Simulation summary

According to DFT (PBEsol), TiZr₂HfO₈ [Cmm2] (+2.4% biaxial strain parallel to (001)) has an elastic strain energy of 14.49 meV/atom and an average in-plane normal stress (+ tensile, − compressive) of 7.814 GPa. According to GW (G₀W₀@PBE), Si [C2/m] has a theoretical smallest valence-to-conduction band gap at the same k-point of 1.042 eV. When Si (phase not stated) is measured, the smallest direct gap is 3.4 eV (4.2 K, at the Γ point). According to DFT (PBEsol), Nb₄C₃N [Pm-3m] has an E_form of -0.77 eV atom⁻¹. According to DFT (PBE), NiCo₂MnC₂ [C222] has a lattice constant a of 4.868 angstrom, a b lattice parameter of 8.404 angstrom and a lattice constant c of 8.241 angstrom.